DFT results

Q: What does hybrid DFT (HSE06) give for W$_6$SeS$_3$ (Amm2, orthorhombic)?
A: The density of states N(E) averaged over approximately E$_F$ ± 0.2 eV is 0.562 states/eV per atom.

Task: estimate the SCAN result for PbGeSi (P-3m1, trigonal) ((0001) in-plane biaxial strain of +1.2%).
Answer: density of states N(E) averaged over approximately E$_F$ ± 0.2 eV 0.483 states/eV per atom

Q: What does rev-vdW-DF2 give for Cu$_2$MoCl$_6$ (R-3, rhombohedral) ((0001) in-plane biaxial strain of -1.5%)?
A: The density of states N(E) averaged over approximately E$_F$ ± 0.2 eV is 0.470 states/eV per atom, the degree of spin polarisation around E$_F$ is 99.99 %, the largest local spin magnetic moment μ$_{spin}$ is 1.744 μB, the strain energy is 2.639 meV/atom and the direction-averaged in-plane stress σ$_{ip}$ (positive for tension) is -1.139 GPa.

Task: estimate the hybrid DFT (HSE06) result for Mg2HfZrIr2Ga2 (P-4m2).
Answer: density of states N(E) averaged over approximately E$_F$ ± 0.2 eV 0.295 states/eV per atom

Q: What does SOGGA11 give for CrOs$_3$Al$_2$ (Cmmm, orthorhombic)?
A: The density of states N(E) averaged over approximately E$_F$ ± 0.2 eV is 0.727 states/eV per atom and the largest local spin magnetic moment μ$_{spin}$ is 0.000 μB.

Task: estimate the mBEEF result for MgIrLi$_2$ (I4/mmm, tetragonal) (remark: doubtful).
Answer: density of states N(E) averaged over approximately E$_F$ ± 0.2 eV 0.439 states/eV per atom and average band velocity magnitude at E$_F$ 4.874 10⁵ m/s

Task: estimate the DFT (r2SCAN) result for BePb$_3$S$_4$ (P-43m, cubic) (at the lattice parameters of BeCd$_3$S$_4$).
Answer: density of states N(E) averaged over approximately E$_F$ ± 0.2 eV 0.201 states/eV per atom

Task: estimate the r²SCAN+D3(BJ) result for Li$_8$Cu (I4/mmm, tetragonal).
Answer: density of states N(E) averaged over approximately E$_F$ ± 0.2 eV 0.427 states/eV per atom

Task: estimate the DFT-PBEsol result for RhPt$_8$ (I4/mmm, tetragonal) (uniaxial strain ε = +1.5% along [001]).
Answer: density of states N(E) averaged over approximately E$_F$ ± 0.2 eV 1.851 states/eV per atom, strain energy 1.930 meV/atom and uniaxial stress σ (positive in tension) 2.701 GPa

Task: estimate the hybrid DFT (HSE06) result for AuIn$_2$SnBi (P3m1, trigonal) ((0001) in-plane biaxial strain of -1.5%).
Answer: density of states N(E) averaged over approximately E$_F$ ± 0.2 eV 0.409 states/eV per atom

Q: What does SCAN give for LaBiO2 (R-3m)?
A: The density of states N(E) averaged over approximately E$_F$ ± 0.2 eV is 0.143 states/eV per atom.

Q: What does DFT (r2SCAN) give for Hf$_4$TiAl$_3$ (Fmmm, orthorhombic) ((001) in-plane biaxial strain of +1.5%)?
A: The density of states N(E) averaged over approximately E$_F$ ± 0.2 eV is 0.962 states/eV per atom, the strain energy is 4.281 meV/atom and the direction-averaged in-plane stress σ$_{ip}$ (positive for tension) is 2.326 GPa.

Task: estimate the DFT-PBEsol result for RhPdIn2 (P4/mmm) (started as P4/mmm (form 2)).
Answer: density of states N(E) averaged over approximately E$_F$ ± 0.2 eV 0.499 states/eV per atom, average band velocity magnitude at E$_F$ 5.049 10⁵ m/s, Hill shear modulus 36.99 GPa, aggregate Young's modulus Y (VRH) 102.8 GPa, elastic constant C$_{11}$ 180.9 GPa and elastic constant C$_{12}$ 136.7 GPa

Task: estimate the hybrid DFT (HSE06) result for Ca$_2$AuCu$_4$As$_3$ (P-4m2, tetragonal) ((001) in-plane biaxial strain of -1.2%).
Answer: density of states N(E) averaged over approximately E$_F$ ± 0.2 eV 0.201 states/eV per atom

Task: estimate the TASK result for BaFeGeO$_6$ (P312, trigonal) (at the lattice parameters of BaRuGeO$_6$).
Answer: density of states N(E) averaged over approximately E$_F$ ± 0.2 eV 0.701 states/eV per atom, degree of spin polarisation around E$_F$ 99.27 % and largest local spin magnetic moment μ$_{spin}$ 2.937 μB

Q: What does DFT-PBEsol give for NbW$_2$Mo$_4$ (C2/m, monoclinic)?
A: The density of states N(E) averaged over approximately E$_F$ ± 0.2 eV is 0.490 states/eV per atom.

Task: estimate the mBEEF result for Pt$_3$Te$_2$ (R32, rhombohedral).
Answer: density of states N(E) averaged over approximately E$_F$ ± 0.2 eV 0.317 states/eV per atom

Task: estimate the DFT-PBEsol result for Sr$_5$CaLi$_4$ (P4/mmm, tetragonal).
Answer: density of states N(E) averaged over approximately E$_F$ ± 0.2 eV 1.012 states/eV per atom

Task: estimate the TPSS result for MnCoPtNi (Pmmm, orthorhombic).
Answer: density of states N(E) averaged over approximately E$_F$ ± 0.2 eV 1.218 states/eV per atom, degree of spin polarisation around E$_F$ 8.01 % and largest local spin magnetic moment μ$_{spin}$ 3.184 μB

Q: What does MVS give for RuPdGe$_2$Si$_2$ (R-3m, rhombohedral)?
A: The density of states N(E) averaged over approximately E$_F$ ± 0.2 eV is 0.359 states/eV per atom.

Task: estimate the r²SCAN+rVV10 result for ScMn2Ga4 (I4/mmm).
Answer: density of states N(E) averaged over approximately E$_F$ ± 0.2 eV 0.577 states/eV per atom, degree of spin polarisation around E$_F$ -11.15 % and largest local spin magnetic moment μ$_{spin}$ 3.220 μB

Task: estimate the hybrid DFT (HSE06) result for CaIrInSn (Cmc2$_1$, orthorhombic) (under 2 GPa pressure).
Answer: density of states N(E) averaged over approximately E$_F$ ± 0.2 eV 0.372 states/eV per atom

Task: estimate the SOGGA11 result for ZnMn$_2$CrO$_6$ (R3, rhombohedral) (remark: doubtful: the average over energy may be far from the value at the Fermi level itself, and can even change the other way).
Answer: density of states N(E) averaged over approximately E$_F$ ± 0.2 eV 0.308 states/eV per atom and degree of spin polarisation around E$_F$ 76.24 %

Task: estimate the WC result for Cd$_5$Se$_4$Te (I4/mmm, tetragonal) (at the lattice parameters of Sn$_5$Se$_4$Te).
Answer: density of states N(E) averaged over approximately E$_F$ ± 0.2 eV 0.464 states/eV per atom

Q: What does DFT-PBEsol give for TaW$_2$Ag (Fm-3m, cubic)?
A: The density of states N(E) averaged over approximately E$_F$ ± 0.2 eV is 0.900 states/eV per atom.

Task: estimate the DFT-PBEsol result for MnCo$_7$ (Fm-3m, cubic).
Answer: density of states N(E) averaged over approximately E$_F$ ± 0.2 eV 1.386 states/eV per atom, degree of spin polarisation around E$_F$ -28.16 % and largest local spin magnetic moment μ$_{spin}$ 2.120 μB

Task: estimate the r²SCAN+D3(BJ) result for MgSe$_2$ (P6$_3$/mmc, hexagonal) (remark: doubtful: the cell's symmetry or starting geometry may have kept it from a lower structure).
Answer: density of states N(E) averaged over approximately E$_F$ ± 0.2 eV 0.592 states/eV per atom and relative energy vs. the Pa-3 polymorph 639.8 meV/atom

Q: What does MS1 give for B2 IrAl (Pm-3m) (+3% uniaxial strain along [110], other dimensions held) (remark: doubtful)?
A: The density of states N(E) averaged over approximately E$_F$ ± 0.2 eV is 0.361 states/eV per atom and the average band velocity magnitude at E$_F$ is 3.746 10⁵ m/s.

Q: What does hybrid DFT (HSE06) give for YMgAl$_4$ (F-43m, cubic)?
A: The density of states N(E) averaged over approximately E$_F$ ± 0.2 eV is 0.460 states/eV per atom.

Q: What does DFT-PBEsol give for Ag$_3$BiSe$_4$ (I-42m, tetragonal) ((001) in-plane biaxial strain of -1.2%)?
A: The density of states N(E) averaged over approximately E$_F$ ± 0.2 eV is 0.571 states/eV per atom, the strain energy is 0.722 meV/atom and the direction-averaged in-plane stress σ$_{ip}$ (positive for tension) is -0.333 GPa.

Task: estimate the TASK result for MnCo$_2$Al (Fm-3m, cubic) ((001) in-plane biaxial strain of +1.5%, no out-of-plane cell relaxation).
Answer: density of states N(E) averaged over approximately E$_F$ ± 0.2 eV 0.713 states/eV per atom, average band velocity magnitude at E$_F$ 3.192 10⁵ m/s, degree of spin polarisation around E$_F$ -40.59 % and largest local spin magnetic moment μ$_{spin}$ 3.367 μB

Task: estimate the hybrid DFT (HSE06) result for Hf$_5$Os$_4$Co (P4/mmm, tetragonal).
Answer: density of states N(E) averaged over approximately E$_F$ ± 0.2 eV 0.190 states/eV per atom